First-principles data

Calculations on Ga2Ta3Hf3B (P-62m) (without spin polarization) with r²SCAN yield a mass density of 13.27 g/cc, an E_coh of 6.57 eV/atom and a D(EF) of 0.251 per eV per atom.
With r²SCAN, we obtain for LiSrTeF (P4/nmm) a magnetic moment per atom of 0.00 μB/atom.